Simulation summary

* Ca2SiS4 (Pnma): DFT-r2SCAN self-trapping energy EST for electrons 0.03 eV, electron polaron level depth (E_CBM − ε_pol) 0.62 eV
* elemental phosphorus (P) (C2/m, No. 12): r²SCAN+rVV10 (remark: no self-trapped carrier was found) self-trapping energy EST for electrons 0.00 eV
* ZrV4O12 (C2, No. 5): DFT-r2SCAN self-trapping energy EST for electrons 0.36 eV, electron polaron level depth (E_CBM − ε_pol) 1.17 eV
* Bi2GeO5 (Cmc2_1, No. 36): DFT-r2SCAN (remark: no self-trapped carrier was found) self-trapping energy EST for electrons 0.00 eV